transition-state theory on rev-vdW-DF2//r²SCAN+rVV10 predicts that tetrakis(dimethylamido)hafnium adsorbed on a full inhibitor layer of butanethiol (bound by BuSH → C4H9S* + H*; 0.8 per nm²) on HfO2 (amorphous, bare surface) (surface cell area 1.19 nm²) (remark: not checked against measurements; one patch of a glass that a learned potential made; with estimated vibrations) has an activation energy for molecular desorption from the Arrhenius equation at 250 °C of 2.58 eV, a decadic logarithm of the molecular desorption rate constant in s⁻¹ at 150 °C of -8.1, a decadic logarithm of the molecular desorption rate constant in s⁻¹ at 250 °C of -2.2 and a decadic logarithm of the molecular desorption rate constant in s⁻¹ at 350 °C of 1.8.
transition-state theory on optB88-vdW//r²SCAN+rVV10 predicts that dimethylbis(methylcyclopentadienyl)hafnium adsorbed on a full inhibitor layer of (dimethylamino)trimethylsilane (bound by SiMe3(NMe2) → SiC5H14N* + ½ H2; 1.9 per nm²) on bare ruthenium(0001) (surface cell area 1.57 nm²) (remark: not checked against measurements; with estimated vibrations) has an activation energy for molecular desorption from the Arrhenius equation at 250 °C of 0.80 eV, a decadic logarithm of the molecular desorption rate constant in s⁻¹ at 150 °C of 8.8, a decadic logarithm of the molecular desorption rate constant in s⁻¹ at 250 °C of 10.6 and a decadic logarithm of the molecular desorption rate constant in s⁻¹ at 350 °C of 11.9.
transition-state theory on optB88-vdW//r²SCAN+rVV10 predicts that MoCl5 adsorbed on a full inhibitor layer of ethanethiol (bound by EtSH → C2H5S* + ½ H2; 5.0 per nm²), less one molecule per cell, on clean TiN(100) (surface cell area 1.78 nm²) (remark: not checked against measurements; with estimated vibrations) has an activation energy for molecular desorption from the Arrhenius equation at 400 °C of 3.23 eV, a decadic logarithm of the molecular desorption rate constant in s⁻¹ at 250 °C of -11.9, a decadic logarithm of the molecular desorption rate constant in s⁻¹ at 400 °C of -4.9 and a decadic logarithm of the molecular desorption rate constant in s⁻¹ at 550 °C of -0.5.